DFT results

- clean Si(001)-2×1, reaction Sn (adatom) + Si (top layer) → Sn (top layer) + Si (adatom) (an adatom's exchange into the top layer), 2.36 nm² cell: rev-vdW-DF2//r2SCAN+rVV10 (remark: not checked against measurements; a bare dimer is flat rather than buckled in some state) reaction energy (ΔE_rxn) 0.23 eV
- the reaction AlH(acac)* → Al(acac)* + H* on Ni(111), acac: acetylacetonate: RPBE//rev-vdW-DF2 (remark: this method puts whole depositions too far uphill) reaction energy E_rxn, non-interacting separate adsorbates -0.20 eV
- elementary step Ru(C2H5)* + * → Ru(C2H4)* + H* on Ru(10-15): r2SCAN+rVV10//rev-vdW-DF2 (remark: this method puts whole depositions too far uphill) reaction energy E_rxn, non-interacting separate adsorbates -0.44 eV
- SiI3CH2CHCH2* → SiI2CH2CHCH2* + I* on Ni/Si-terminated NiSi(111): rev-vdW-DF2 (remark: not checked against measurements) reaction energy E_rxn, non-interacting separate adsorbates -1.77 eV
- elementary step C2H2* + * → CHC* + H* on Mo(110): rev-vdW-DF2 (remark: not checked against measurements) reaction energy E_rxn, non-interacting separate adsorbates -0.03 eV
- reaction cyclo[CH2CH2CH2CH2CH2]* → cyclo[CH2CH2CH2CH2CH]* + H* on Si-terminated ZrSi2(021) (axes c < a < b): rev-vdW-DF2 (remark: not checked against measurements) reaction energy E_rxn, non-interacting separate adsorbates -0.74 eV
- Ir(111) with a terrace F density of 1.0 per nm², etch step *IrF + *F → IrF2(g) (the Ir is an adatom, and takes F from the terrace), A = 1.02 nm² per surface cell: RPBE//r2SCAN+rVV10 (remark: not checked against measurements) energy change of the surface reaction up to the adsorbed products, without desorption 0.19 eV
- the reaction Rh(cod)(Cp)* → Rh(Cp)* + cod* on Rh(111), cod: 1,5-cyclooctadiene: rev-vdW-DF2 (remark: this method puts whole depositions too far uphill) reaction energy E_rxn, non-interacting separate adsorbates -1.18 eV
- clean (100) surface of TiN, reaction HexSH → SH* + C6H13* (HexSH = hexanethiol), slab cell with a surface area of 1.16 nm²: RPBE//r2SCAN+rVV10 (remark: not checked against measurements) reaction energy with the products still adsorbed, referenced to the separated reactants -0.04 eV
- the reaction C2H5* → CH3CH* + H* on Al-terminated γ-TiAl(110): r2SCAN+rVV10//rev-vdW-DF2 (remark: not checked against measurements; the slab's lower magnetic state isn't used) reaction energy E_rxn, non-interacting separate adsorbates -0.65 eV
- Si(100) 2×1 with both atoms of every dimer bearing one F, etch step (*Ge)(*Si)SiF2 → the surface without it + SiF2(g) (SiF2 leaving; once the site has reacted with 1 F2; Ge in place of one of the site's Si neighbours), A = 1.18 nm² per surface cell: rev-vdW-DF2//r2SCAN+rVV10 (remark: not checked against measurements) energy change of the surface reaction up to the adsorbed products, without desorption 2.09 eV
- dissociation of adsorbed CH3NH2 into CH3NH* and H* on Si-terminated CoSi2(111): optB88-vdW//rev-vdW-DF2 (remark: not checked against measurements) reaction energy E_rxn, non-interacting separate adsorbates -0.22 eV